Calculated properties

amorphous indium gallium zinc oxide with an atomic ratio of In:Ga:Zn = 2:2:1, O atom (bonded to 2 In, 1 Ga and 1 Zn at 1.87 to 2.61 Å), defect-free, quenched sample 8 | HSE06 on r²SCAN geometries (remark: such values missed their lab check; a learned potential made the glass) | ¹⁷O quadrupole coupling constant (C_Q): -2.89 MHz
CHNH₂ on Ni-terminated delta-Ni₂Si(100) (axes b < a < c) | rev-vdW-DF2 | d(C_ads–Si_surf), shortest: 1.87 Å | d(C_ads–Ni_surf), shortest: 1.98 Å | d(N_ads–Ni_surf), shortest: 2.03 Å | C-H bond length of the adsorbed species: 1.09 Å | C-N bond length of the adsorbed species: 1.40 Å | longest intra-adsorbate N-H bond length: 1.03 Å